Computed values

Compound	Space group	Functional	Volume per atom [Å³ per atom]
Mg₁₂Sc₃Si	P2₁/m	DFT (r2SCAN)	23
V₄Al₂O₁₃	C2/m	DFT (r2SCAN)	11
Be₇Pd₉Mg₂	Cmmm	DFT (r2SCAN)	12
SnSi	F-43m	r2SCAN+rVV10	27
BaCaLuSn2Se	Pmmn	r2SCAN+rVV10	30
Ir₂Re₆HfScHo₂	P3m1	DFT (r2SCAN)	18
Rh4As3Se5	R3	DFT (r2SCAN)	18
Ba₄GeO₃	Cmcm	DFT (r2SCAN)	24